Calculated properties

Sn₁₅BeRu₈ in Imm2, #44
functional: HSE12s
mean density of states in a window of roughly ±0.4 eV centred on EF: 0.455 states/eV per atom